| Formula | Symmetry | System | Functional | Remark | Average outward movement of the atoms coordinating the defect site [angstrom] | Maximum host-atom displacement Δr_max [angstrom] |
|---|---|---|---|---|---|---|
| Ag7 Cu1 | No. 139 | neutral point defect Cu_Ag (next to 8 Ag and 4 Cu), periodic cell with 32 atoms | r²SCAN | - | -0.053 | 0.065 |
| Ag3 C6 Cd1 K1 N6 | No. 149 | neutral point defect Va_Ag, periodic cell with 34 atoms | GGA-PBEsol | - | 0.215 | 0.821 |
| Ca5 Ge3 | No. 140 | neutral point defect Va_Ca (4-fold site), periodic cell with 32 atoms | r²SCAN | - | 0.100 | 0.219 |
| Ba2 Cu1 Ge4 Pt3 | No. 115 | neutral point defect Cu_Pt (4-fold site), periodic cell with 30 atoms | r²SCAN | - | -0.003 | 0.022 |
| Zn2SnSe4 | P-42m | neutral Se vacancy, 28-atom cell | r²SCAN | - | 0.176 | 0.519 |
| Co5 Mo1 Nb1 W1 | No. 38 | neutral point defect Va_Co (site 1 of 3), periodic cell with 32 atoms | GGA-PBEsol | - | -0.096 | 1.155 |
| huntite-type ErAl₃B₄O₁₂ | - | neutral point defect Va_B (site 1 of 2), periodic cell with 40 atoms | GGA-PBEsol | - | 0.018 | 0.033 |
| NbMo11Al4 | Amm2 | neutral Mo vacancy (site 5 of 6), 32-atom cell | r²SCAN | - | -0.003 | 0.072 |
| Ba3 La1 O9 Sn2 | No. 164 | neutral point defect La_Ba (site 2 of 2), periodic cell with 30 atoms | r²SCAN | - | -0.042 | 0.251 |
| Na1 P2 S6 Y1 | No. 2 | neutral point defect Va_P (site 1 of 2), periodic cell with 40 atoms | HSE | - | -0.392 | 1.470 |
| Cu2 Fe1 Pt9 | No. 123 | neutral point defect Va_Pt (site 1 of 4), periodic cell with 48 atoms | r²SCAN | not the ground state | -0.068 | 0.078 |
| Sc3Cu2Al | P4/mmm | neutral Al-on-Sc antisite (8-fold site), 24-atom cell | r²SCAN | - | -0.104 | 0.110 |